Calculations on a Ru atom (bonded to 10 C) of intact adsorbed Ru(EtCp)2 on bare m-HfO₂(1̄11) surface (coverage 0.76 per nm²) with r²SCAN+rVV10 yield a minimum Ru–C bond length of 2.14 angstrom, a distance from Ru to its farthest bonded C neighbor of 2.21 angstrom and a height above the topmost non-hydrogen atom of the adsorbate-free surface of 3.5 angstrom.